Calculated properties

r²SCAN run on monoclinic Cl1 In1 La2 S4 (space group C2/m, monoclinic) finished: La–neighbour distance averaged over the 3 closest atoms = 2.894 Å
r2SCAN+D3(BJ) run on monoclinic At6 F3 La1 Y2 (space group Cm, monoclinic) finished: La–neighbour distance averaged over the 3 closest atoms = 2.517 Å, Y–neighbour distance averaged over the 3 closest atoms = 2.370 Å